First-principles data

Compound  Space group  Case  Method  Remark  E$_{vac}$ − E$_{CBM}$ [eV]
Er(OH)3  P63/m  (10-11) surface, ending in half a plane of H over O, half a plane of H and O, from the bulk band edges  hybrid DFT (HSE06)  4f levels left out  0.52